formula  symmetry  functional  magnetic moment per atom [μB per atom]
K4O(SO4)  C2  r²SCAN  0.0
Zn3S2F2  P42/nmc  r2SCAN+rVV10  0.0
KThPt2  Pmmn  r2SCAN+rVV10  0.0
YCoGa  Pnma  r²SCAN  0.0
BiAsO4  I41/a  r²SCAN  0.0
ScRhV2O8  C2/m  r²SCAN  0.0
B1 burnt lime  -  r²SCAN  0.0
Li4Sr3AlP2  R3m  r²SCAN  0.0
KNi4H2Se2  Cmmm  PBE  0.0
nitrosyl fluoride  R-3m  r2SCAN+D4  0.0
CsIrPb4  P4/nbm  PBE  0.0
double perovskite Ba2ZnUO6  -  r²SCAN  0.0